First-principles data

Calculations on In3Ga2AlP6 (Cm) (-1% uniaxial deformation along [100]) with GFN1-xTB (tight binding) yield a cell volume per atom of 23.8 A^3/atom.